First-principles data

We ran DFT-HSE06 on a pair made of a missing Ga atom and a Si-on-Ga substitution in wurtzite GaN (P6<sub>3</sub>mc, No. 186) (ground-state configuration along the migration path) (remark: a rival form or path lies close; not checked against measurements) and found that its lowest eigenvalue of the elastic dipole tensor in charge state -2, with the Fermi level at the VBM (positive for lattice expansion) is -4.6 eV, its elastic dipole tensor, middle principal component, q = -2, E<sub>F</sub> at VBM, positive if the defect expands the lattice is -4.2 eV and its most positive principal value of the elastic dipole tensor for charge state -2, Fermi level pinned at the VBM (positive for an expansive defect) is 0.8 eV.
We ran DFT-r2SCAN on a pair made of interstitial C and substitutional N in diamond (C) (lowest-energy structure taken separately for each charge) and found that its lowest eigenvalue of the elastic dipole tensor in charge state 0 (positive for lattice expansion) is 11.6 eV, its P<sub>2</sub> (q = 0), elastic dipole tensor eigenvalue with P<sub>1</sub> ≤ P<sub>2</sub> ≤ P<sub>3</sub> (positive for expansion) is 13.4 eV and its maximum eigenvalue of the elastic dipole tensor P<sub>ij</sub> for q = 0 (positive = expansive) is 60.0 eV.
When a pair made of a missing In atom and a N-on-O substitution in InGaZnO<sub>4</sub> (P2/m, No. 10) (cation-ordered cell, minimum-energy defect configuration for every charge state) is calculated with DD-r2SCAN (remark: the supercell may bias an open shell's anisotropy; not checked against measurements), the lowest eigenvalue of the elastic dipole tensor in charge state +1, with the Fermi level at the VBM (positive for lattice expansion) is -4.9 eV, the elastic dipole tensor, middle principal component, q = +1, E<sub>F</sub> at VBM, positive if the defect expands the lattice is 6.5 eV and the most positive principal value of the elastic dipole tensor for charge state +1, Fermi level pinned at the VBM (positive for an expansive defect) is 13.0 eV.
When a Se-on-C substitution in 4H-SiC (P6<sub>3</sub>mc, No. 186) (lowest-energy structure taken separately for each charge) is calculated with DFT-HSE06 (remark: not checked against measurements), the lowest eigenvalue of the elastic dipole tensor in charge state 0 (positive for lattice expansion) is 19.1 eV, the P<sub>2</sub> (q = 0), elastic dipole tensor eigenvalue with P<sub>1</sub> ≤ P<sub>2</sub> ≤ P<sub>3</sub> (positive for expansion) is 20.1 eV and the maximum eigenvalue of the elastic dipole tensor P<sub>ij</sub> for q = 0 (positive = expansive) is 24.6 eV.
When Na in an interstitial position in wurtzite AlN (P6<sub>3</sub>mc, No. 186) (ground-state configuration along the migration path) is calculated with DFT-PBEsol (remark: depends on the cell's size; not checked against measurements), the lowest eigenvalue of the elastic dipole tensor in charge state +1, with the Fermi level at the VBM (positive for lattice expansion) is 11.2 eV, the elastic dipole tensor, middle principal component, q = +1, E<sub>F</sub> at VBM, positive if the defect expands the lattice is 11.2 eV and the most positive principal value of the elastic dipole tensor for charge state +1, Fermi level pinned at the VBM (positive for an expansive defect) is 15.5 eV.
When Cu on Si's site in diamond cubic Si (Fd-3m) (in its lowest form at each charge) is calculated with DFT-HSE06 (remark: the spin is unsure), the lowest eigenvalue of the elastic dipole tensor in charge state -1, with the Fermi level at the VBM (positive for lattice expansion) is -11.0 eV, the elastic dipole tensor, middle principal component, q = -1, E<sub>F</sub> at VBM, positive if the defect expands the lattice is 1.9 eV and the most positive principal value of the elastic dipole tensor for charge state -1, Fermi level pinned at the VBM (positive for an expansive defect) is 1.9 eV.
We ran DFT-HSE06 on As on Hf's site in monoclinic HfO2 (P21/c) (in its lowest form at each charge) (remark: not checked against measurements) and found that its lowest eigenvalue of the elastic dipole tensor in charge state +1, with the Fermi level at the VBM (positive for lattice expansion) is -18.8 eV, its elastic dipole tensor, middle principal component, q = +1, E<sub>F</sub> at VBM, positive if the defect expands the lattice is -5.5 eV and its most positive principal value of the elastic dipole tensor for charge state +1, Fermi level pinned at the VBM (positive for an expansive defect) is 3.9 eV.
We ran DFT-r2SCAN on interstitial Mg in θ-Al2O3 (C2/m) (in the lowest form on its migration path) (remark: a rival form or path lies close; not checked against measurements) and found that its lowest eigenvalue of the elastic dipole tensor in charge state +2, with the Fermi level at the VBM (positive for lattice expansion) is 5.3 eV, its elastic dipole tensor, middle principal component, q = +2, E<sub>F</sub> at VBM, positive if the defect expands the lattice is 15.1 eV and its most positive principal value of the elastic dipole tensor for charge state +2, Fermi level pinned at the VBM (positive for an expansive defect) is 23.2 eV.
We ran DFT-HSE06 on a Li-on-Zr substitution in monoclinic ZrO<sub>2</sub> (lowest-energy structure taken separately for each charge) (remark: a doubtful state; the supercell may bias an open shell's anisotropy; not checked against measurements) and found that its lowest eigenvalue of the elastic dipole tensor in charge state 0 (positive for lattice expansion) is -2.4 eV, its P<sub>2</sub> (q = 0), elastic dipole tensor eigenvalue with P<sub>1</sub> ≤ P<sub>2</sub> ≤ P<sub>3</sub> (positive for expansion) is 1.1 eV and its maximum eigenvalue of the elastic dipole tensor P<sub>ij</sub> for q = 0 (positive = expansive) is 8.0 eV.
When Ta in an interstitial position in ordered Hf<sub>0.5</sub>Zr<sub>0.5</sub>O<sub>2</sub> (Pc, No. 7) (ordered alloy, at the energy minimum of the migration path) is calculated with DFT-r2SCAN (remark: a rival form or path lies close; the supercell may bias an open shell's anisotropy; not checked against measurements), the lowest eigenvalue of the elastic dipole tensor in charge state +2, with the Fermi level at the VBM (positive for lattice expansion) is 19.3 eV, the elastic dipole tensor, middle principal component, q = +2, E<sub>F</sub> at VBM, positive if the defect expands the lattice is 25.4 eV and the most positive principal value of the elastic dipole tensor for charge state +2, Fermi level pinned at the VBM (positive for an expansive defect) is 29.9 eV.
We ran DFT-HSE06 on a pair made of a missing O atom and a N-on-O substitution in beta-Ga<sub>2</sub>O<sub>3</sub> (lowest-energy structure taken separately for each charge) (remark: the supercell may bias an open shell's anisotropy; not checked against measurements) and found that its lowest eigenvalue of the elastic dipole tensor in charge state +2, with the Fermi level at the VBM (positive for lattice expansion) is 5.8 eV, its elastic dipole tensor, middle principal component, q = +2, E<sub>F</sub> at VBM, positive if the defect expands the lattice is 8.6 eV and its most positive principal value of the elastic dipole tensor for charge state +2, Fermi level pinned at the VBM (positive for an expansive defect) is 9.9 eV.
When a pair made of a missing O atom and a C-on-O substitution in A-La<sub>2</sub>O<sub>3</sub> (ground-state configuration along the migration path) is calculated with DFT-PBEsol (remark: a rival form or path lies close; not checked against measurements), the lowest eigenvalue of the elastic dipole tensor in charge state 0 (positive for lattice expansion) is 2.8 eV, the P<sub>2</sub> (q = 0), elastic dipole tensor eigenvalue with P<sub>1</sub> ≤ P<sub>2</sub> ≤ P<sub>3</sub> (positive for expansion) is 6.6 eV and the maximum eigenvalue of the elastic dipole tensor P<sub>ij</sub> for q = 0 (positive = expansive) is 8.0 eV.
When Ge in an interstitial position in rock-salt MgO (ground-state configuration along the migration path) is calculated with DFT-r2SCAN (remark: not checked against measurements), the lowest eigenvalue of the elastic dipole tensor in charge state 0 (positive for lattice expansion) is 33.4 eV, the P<sub>2</sub> (q = 0), elastic dipole tensor eigenvalue with P<sub>1</sub> ≤ P<sub>2</sub> ≤ P<sub>3</sub> (positive for expansion) is 33.4 eV and the maximum eigenvalue of the elastic dipole tensor P<sub>ij</sub> for q = 0 (positive = expansive) is 48.7 eV.
When a Cd-on-Si substitution in quartz (SiO<sub>2</sub>) (P3<sub>2</sub>21, No. 154) (lowest-energy structure taken separately for each charge) is calculated with HSEsol (remark: not checked against measurements), the lowest eigenvalue of the elastic dipole tensor in charge state -2, with the Fermi level at the VBM (positive for lattice expansion) is 0.3 eV, the elastic dipole tensor, middle principal component, q = -2, E<sub>F</sub> at VBM, positive if the defect expands the lattice is 1.7 eV and the most positive principal value of the elastic dipole tensor for charge state -2, Fermi level pinned at the VBM (positive for an expansive defect) is 10.3 eV.
When interstitial O in wurtzite ZnO (P6<sub>3</sub>mc, No. 186) (lowest-energy structure taken separately for each charge) is calculated with DD-r2SCAN (remark: not checked against measurements), the lowest eigenvalue of the elastic dipole tensor in charge state 0 (positive for lattice expansion) is 9.3 eV, the P<sub>2</sub> (q = 0), elastic dipole tensor eigenvalue with P<sub>1</sub> ≤ P<sub>2</sub> ≤ P<sub>3</sub> (positive for expansion) is 9.6 eV and the maximum eigenvalue of the elastic dipole tensor P<sub>ij</sub> for q = 0 (positive = expansive) is 12.8 eV.
We ran DFT-r2SCAN on a Re-on-In substitution in bixbyite In<sub>2</sub>O<sub>3</sub> (Ia-3, No. 206) (lowest-energy structure taken separately for each charge) (remark: the supercell may bias an open shell's anisotropy; not checked against measurements) and found that its lowest eigenvalue of the elastic dipole tensor in charge state +2, with the Fermi level at the VBM (positive for lattice expansion) is -3.2 eV, its elastic dipole tensor, middle principal component, q = +2, E<sub>F</sub> at VBM, positive if the defect expands the lattice is -2.7 eV and its most positive principal value of the elastic dipole tensor for charge state +2, Fermi level pinned at the VBM (positive for an expansive defect) is -2.4 eV.